Simulation summary

cubic Au (space group Fm-3m), substitutional Mg atom (Mg_Au), 1 in 27 by MGGAC -> density of states within about 0.4 eV of the Fermi energy 0.299 states/eV per atom